DFT results

A two-dimensional (2D) nanosheet of Br$_{2}$Ni (on the lattice of NiCl2) was studied in LDA, where its electron affinity (EA) equals 5.17 eV.

A two-dimensional (2D) nanosheet of Bi$_{3}$SbSe$_{6}$ was studied in HSE06 (remark: doubtful), where its electron affinity (EA) equals 4.88 eV.